Calculated properties

C4Ge4Si5Sn3 (P3m1, No. 156), at 7.5 GPa | PBEsol | density of states within about 0.4 eV of the Fermi level: 0.220 states/eV per atom
MnTe2 (Pa-3) | LDA | density of states within about 0.4 eV of the Fermi level: 0.794 states/eV per atom | spin polarisation near the Fermi level: -27.03 % | largest spin moment on one atom: 3.273 μB [measured: ordered moment 5 μB (pyrite, for Mn)]